First-principles data

1. orthorhombic CuInTe2 (Pmn21): B1WC (remark: doubtful: it includes the strain energy of another functional's geometry) energy difference ΔE with respect to the I-42d phase 54.14 meV atom⁻¹